{"formula": "hydrogen-terminated silicon (110) surface (one H per topmost atom) after uptake of 3.2 HF per square nanometer", "case": "recoil ejection of SiF3 from the surface, kick along the outward normal to the group SiF3 as a whole, which has 1 Si-Si bond to the surface and whose Si lies 0.97 Å below the highest atom, 1.25 nm² cell at 0 K, one trajectory after a recoil of 5.712 eV", "xc": "r2SCAN molecular dynamics", "SiF3 height at 14.8 fs relative to its initial position [Å]": 0.52, "SiF3 height at 31.3 fs relative to its initial position [Å]": 1.04, "SiF3 height at 49.3 fs relative to its initial position [Å]": 1.54, "SiF3 height at 70.3 fs relative to its initial position [Å]": 2.02, "SiF3 height at 97.3 fs relative to its initial position [Å]": 2.51, "SiF3 height at 133.3 fs relative to its initial position [Å]": 3.02}
{"formula": "bare anatase TiO2(101)", "case": "surface Ti atom (bonded to 5 O, and to N of the adsorbate; 0.8 Å below the adsorbate-free surface's top heavy atom) beside intact adsorbed NF3, coverage 0.86 per nm²", "xc": "r2SCAN on r2SCAN+rVV10 geometries", "remark": "at best metastable, as a reacted form is lower", "Bader charge on Ti in the ground state [e]": 2.27, "Ti Bader charge (core-hole state, incl. hole charge) [e]": 2.07}
{"formula": "In2SeTe2 quintuple layer of α-In2Se3 type (Te-In-Te-In-Se from the top)", "case": "the polar form is the one with its fourfold metal below, in a form with the polarity reversed, on its own relaxed lattice", "xc": "LDA", "remark": "not checked against measurements; rough, as the gap is nearly or fully closed; the gap closes away from the polar form, so it's sensitive to the k-mesh", "E − E_polar [meV per 5-atom cell]": 18.65}
{"formula": "non-crystalline Ga-Zn oxide of metal composition Ga:Zn = 2:1", "case": "O atom (bonded to 3 Ga at 1.84 to 1.98 Å), defect-free, quenched sample 3", "xc": "r2SCAN", "remark": "such values missed their lab check; a learned potential made the glass; the sign means little, as η is near 1", "C_Q(¹⁷O) [MHz]": -4.12, "EFG asymmetry parameter η": 0.96}